With DFT-HSE06, we obtain for indium replacing calcium (site 3 of 3) in CaSiO3-walstromite (sublattice concentration 1/6) a substitution energy of 5.37 eV.
Calculations on Ge substituting for Ga in Nb6CrGa2 [P31m] (1 in 6) with PET-MAD-S 1.6 (machine-learned potential) yield a substitution energy of -0.61 eV.
Calculations on N substituting for C in Ti2AlC MAX phase [P63/mmc] (1 in 8) with MACE-MPA-0 (machine-learned potential) yield a substitution energy of -1.82 eV.
With DFT-HSE06, we obtain for bromine replacing chlorine (site 1 of 2) in NbCs2OCl5 [#107] (sublattice concentration 1/20) a substitution energy of 0.38 eV.
With DFT-PBEsol, we obtain for rhenium replacing zirconium in ZrBaO3 [#140] (sublattice concentration 1/6) a substitution energy of 6.40 eV.
Calculations on bismuth replacing strontium (12-fold site) in Ruddlesden–Popper Ti2Sr3O7 (sublattice concentration 1/6) with DFT-r2SCAN yield a substitution energy of 6.21 eV.
With DFT-r2SCAN, we obtain for lanthanum replacing yttrium (next to 2 Au and 4 Se) in AuY5Se4 [#87] (sublattice concentration 1/20) a substitution energy of -0.06 eV.
With DFT-HSE06, we obtain for sulfur replacing silicon in C40 CrSi2 [#180] (sublattice concentration 1/18) (remark: doubtful: it includes the strain energy of another functional's geometry) a substitution energy of 3.42 eV.